crystal, space group, system, functional, remark, enthalpy of formation [eV atom⁻¹], expt.
Ba2Ag2Pd2Sb3, I-4m2, -, PET-OMat-S (machine-learned potential), -, -0.60, -
CaGaLi2, Fm-3m, -, r2SCAN, -, -0.24, -
GeIrTi, P-6m2, -, r2SCAN, -, -0.75, -
KAsS3, Immm, -, LDA, -, -0.62, -
Ti2NbSiGe5, C2, -, optB88-vdW, doubtful: it includes the strain energy of another functional's geometry, -0.35, -
HgMgSe4Zn2, I-4, -, TM, doubtful: it includes the strain energy of another functional's geometry, -0.64, -
BiTiF6, R-3, -, r2SCAN, -, -3.05, -
Mg5CuNi2O8, P4/mmm, -, r2SCAN+rVV10, doubtful, -2.28, -
AuLa3O6, P2/m, -, r2SCAN+rVV10, doubtful: it includes the strain energy of another functional's geometry, -3.03, -
Co4Si, I4/m, FM, RPA@PBEsol, doubtful: it includes the strain energy of another functional's geometry, -0.14, -
CdCu3HfO6, R3m, -, MACE-MPA-0 (machine-learned potential), -, -1.27, -
RhPdAs, P-62m, -, HSE06, doubtful: it includes the strain energy of another functional's geometry, -0.70, -
CaO8Ti4Zn, Amm2, -, HSE06, -, -2.78, -
FrRb2TaTe4, P-42m, P222 order with 67% unlike pairs, PET-MAD-S 1.6 (machine-learned potential), -, -0.96, -
AlV3, Cmcm, -, PET-OMAD-S (machine-learned potential), -, -0.13, -
NbSe4Ti, Cmmm, -, r2SCAN+rVV10, doubtful: it includes the strain energy of another functional's geometry, -0.96, -
HgSnS, Cmcm, -, LDA, doubtful: it includes the strain energy of another functional's geometry, -0.20, -
Ga5HfMn2, I4/mmm, FM, r2SCAN, -, -0.33, -
S3SeTe2Zn6, Cm, -, LDA, doubtful: it includes the strain energy of another functional's geometry, -0.51, -
Co4PtAl3, P4mm, -, PET-OMat-S (machine-learned potential), -, -0.32, -
Br6CsGeSb, P312, -, r2SCAN+D3(BJ), doubtful: it includes the strain energy of another functional's geometry, -1.13, -
BiLaO6Pb2, R-3, -, PBEsol, -, -1.68, -
As4LiPt3Sr2, P-4m2, -, PBEsol, -, -0.84, -
BiS2SnY4, P2/m, -, HSE06, -, -1.54, -
In4PSb3, I222, -, PET-OMat-S (machine-learned potential), -, 0.05, -
wurtzite CdSe, P63mc, -, rev-vdW-DF2, -, -0.56, "formation enthalpy -0.705 eV/atom (α (hexagonal), 298 K)"
Hf2InMn, P4/mmm, -, LDA, doubtful: it includes the strain energy of another functional's geometry, -0.22, -
As3Mg4Rb, P4/mmm, -, PBEsol, -, -0.63, -
Ba2ZrPdO6, Fm-3m, -, r2SCAN, -, -2.67, -
ZrSc2Pt3Hg3, Amm2, -, r2SCAN+D3(BJ), -, -0.76, -
Au3In4Sn, P4mm, -, PBEsol, -, -0.10, -
MgPd2Y3, P4/mmm, -, SG4, -, -0.58, -